First-principles data

- amorphous InGaZnO4, O atom (bonded to 1 In, 1 Ga and 2 Zn; 3.18 Å from the defect) at an O vacancy (charge 0; the missing O was bonded to 1 In and 2 Zn; nearest metals Zn at 1.9 Å, In at 1.9 Å, Zn at 2.3 Å, Ga at 2.8 Å and Ga at 3.0 Å): LAK on r²SCAN geometries (remark: such values missed their lab check; a learned potential made the glass) oxygen-17 quadrupolar coupling C_Q -2.27 MHz